Calculated properties

Crystal	Case	Functional	Remark	ΔH_298 with respect to the isolated reactants [kJ mol⁻¹]
HF···Si(NH2)(OSiH3)3 product complex formed from NH3 and SiF(OSiH3)3 in the gas phase	singlet; second reactant: a molecular model of a fluoride; surface modeled: silica	r²SCAN-D4//ωB97X-D3(BJ)	not checked against measurements	38.2
reactant complex of the gas-phase ligand exchange SiH3N(CH3)2 + AlI3 → SiH3I + Al(N(CH3)2)I2	multiplicity: singlet	PBE0-D3(BJ)//ωB97X-D3(BJ)	not checked against measurements	-143.8